a single Y adatom on Ti(0001) / PBEsol (remark: the program warned about an electronic state) / distance to the closest Ti atom at the energetically most favorable site 2.59 Å / height above the topmost atom of the clean surface at the most stable adsorption site 2.20 Å / unsigned Hirshfeld spin moment of the adatom in its ground-state adsorption site 0.02 μ_B